Calculated properties

Task: estimate the r2SCAN-D4//ωB97X-D3(BJ) result for the gas-phase ion-pair formation e⁻ + InHMe → InMe⁺ + H⁻ + e⁻ (remark: not checked against measurements).
Answer: thermochemical threshold energy at 0 K 8.09 eV

Task: estimate the PBE0-D3(BJ)//ωB97X-D3(BJ) result for the gas-phase electron-impact dissociative ionization e + AlH2(SiH3) → AlH2⁺ + SiH3 + 2e (remark: not checked against measurements).
Answer: thermochemical threshold energy at 0 K 10.08 eV

Task: estimate the r2SCAN-D4//ωB97X-D3(BJ) result for the gas-phase dissociative electron attachment e⁻ + FeCpCl(CO)2 → FeCp(CO)2 + Cl⁻ (remark: not checked against measurements).
Answer: thermochemical threshold energy at 0 K -0.59 eV

Task: estimate the r2SCAN-D4//ωB97X-D3(BJ) result for the gas-phase ion-pair formation e⁻ + C5F12 → n-C4F9⁻ + CF3⁺ + e⁻ (parent molecule: perfluoropentane) (remark: not checked against measurements).
Answer: thermochemical threshold energy at 0 K 10.79 eV

Task: estimate the r2SCAN-D4//ωB97X-D3(BJ) result for dissociative ionization of gaseous Cu(OAc) by electron impact yielding Cu⁺ + OAc + 2 e⁻ (remark: not checked against measurements).
Answer: thermochemical threshold energy at 0 K 11.42 eV

Q: What does PBE0-D3(BJ)//ωB97X-D3(BJ) give for I⁻ formation from gaseous BH2I by electron-induced ion-pair dissociation, leaving BH2⁺ (remark: not checked against measurements)?
A: The thermochemical threshold energy at 0 K is 9.18 eV.

Task: estimate the B2GP-PLYP-D3(BJ)//ωB97X-D3(BJ) result for e + RuF3Cl → F + RuF2Cl+ + 2e (dissociative ionization, gas phase) (remark: not checked against measurements; a ground state's spin is unsure).
Answer: thermochemical threshold energy at 0 K 13.29 eV

Q: What does ωB97M-V//ωB97X-D3(BJ) give for the gas-phase electron-impact dissociative ionization e + Al(SiH3)Cl → AlCl⁺ + SiH3 + 2e (remark: not checked against measurements)?
A: The thermochemical threshold energy at 0 K is 10.16 eV.

Q: What does r2SCAN-D4//ωB97X-D3(BJ) give for the gas-phase dissociative ionization e⁻ + BCl2(NMe3) → BCl2⁺ + NMe3 + 2 e⁻ (remark: not checked against measurements)?
A: The thermochemical threshold energy at 0 K is 8.89 eV.

Q: What does B2GP-PLYP-D3(BJ)//ωB97X-D3(BJ) give for Cl⁻ production by DEA to gas-phase ZrFCl2 with ZrFCl as the neutral fragment (remark: not checked against measurements)?
A: The thermochemical threshold energy at 0 K is 1.86 eV.

Task: estimate the B2GP-PLYP-D3(BJ)//ωB97X-D3(BJ) result for the gas-phase dissociative ionization e⁻ + Ta(vinyl)F4 → Ta(vinyl)F3 + F⁺ + 2 e⁻ (remark: not checked against measurements).
Answer: thermochemical threshold energy at 0 K 23.50 eV

Q: What does CCSD(T)//ωB97X-D3(BJ) give for the gas-phase dipolar dissociation e⁻ + ZnCl2(CO) → ZnCl2⁻ + CO⁺ + e⁻ (remark: not checked against measurements)?
A: The thermochemical threshold energy at 0 K is 13.16 eV.

Task: estimate the PBE0-D3(BJ)//ωB97X-D3(BJ) result for the gas-phase dissociative ionization e⁻ + NMe2 → NMe⁺ (rearranged) + CH3 + 2 e⁻ (parent molecule: dimethylaminyl radical) (remark: not checked against measurements).
Answer: thermochemical threshold energy at 0 K 10.70 eV

Q: What does B2GP-PLYP-D3(BJ)//ωB97X-D3(BJ) give for H⁻ formation from gaseous CH2OH by electron-induced ion-pair dissociation, leaving HCHO⁺ (parent molecule: hydroxymethyl radical) (remark: not checked against measurements)?
A: The thermochemical threshold energy at 0 K is 11.53 eV.

Task: estimate the CCSD(T)//ωB97X-D3(BJ) result for the gas-phase dissociative electron attachment e⁻ + MoCl3Br → MoCl3⁻ + Br (remark: not checked against measurements; some of this molecule's thresholds have a large triples correction).
Answer: thermochemical threshold energy at 0 K 0.26 eV

Q: What does B2GP-PLYP-D3(BJ)//ωB97X-D3(BJ) give for Br⁻ production by DEA to gas-phase CHFBr with CHF as the neutral fragment (remark: not checked against measurements)?
A: The thermochemical threshold energy at 0 K is -0.43 eV.

Task: estimate the PBE0-D3(BJ)//ωB97X-D3(BJ) result for the gas-phase ion-pair formation e⁻ + RhCp(CO)(OH2) → RhCp(OH2)⁻ (as loosely held pieces) + CO⁺ + e⁻ (remark: not checked against measurements).
Answer: thermochemical threshold energy at 0 K 15.70 eV

Task: estimate the r2SCAN-D4//ωB97X-D3(BJ) result for the fragmentation of gaseous W(CF3)F5 into WF5 and CF3⁻ upon electron capture (remark: not checked against measurements).
Answer: thermochemical threshold energy at 0 K 0.47 eV

Task: estimate the ωB97M-V//ωB97X-D3(BJ) result for the gas-phase ion-pair formation e⁻ + ZnMe(NiPr2) → Zn(NiPr2)⁺ + CH3⁻ + e⁻ (remark: not checked against measurements; a ground state's spin is unsure).
Answer: thermochemical threshold energy at 0 K 10.23 eV

Q: What does ωB97M-V//ωB97X-D3(BJ) give for the gas-phase ion-pair formation e⁻ + Nb(SH)2 → Nb(SH)⁺ + SH⁻ + e⁻ (remark: not checked against measurements)?
A: The thermochemical threshold energy at 0 K is 8.34 eV.

Q: What does B2GP-PLYP-D3(BJ)//ωB97X-D3(BJ) give for the gas-phase dissociative electron attachment e⁻ + CuCp(CNMe) → CuCp⁻ + CNMe (CNMe: methyl isocyanide) (remark: not checked against measurements; a structure keeps a stray imaginary mode)?
A: The thermochemical threshold energy at 0 K is 1.58 eV.

Task: estimate the CCSD(T)//ωB97X-D3(BJ) result for the gas-phase dissociative electron attachment e⁻ + SeH(SiMe3) → Se(SiMe3)⁻ + H (remark: not checked against measurements).
Answer: thermochemical threshold energy at 0 K 0.78 eV

Q: What does ωB97M-V//ωB97X-D3(BJ) give for the gas-phase dissociative electron attachment e⁻ + MoO2Cl(NEtMe) → MoOCl(NEtMe)⁻ + O (remark: not checked against measurements)?
A: The thermochemical threshold energy at 0 K is 4.85 eV.

Task: estimate the r2SCAN-D4//ωB97X-D3(BJ) result for the gas-phase electron-impact dissociative ionization InF2Br + e⁻ → F⁺ + InFBr + 2e⁻ (remark: not checked against measurements).
Answer: thermochemical threshold energy at 0 K 21.87 eV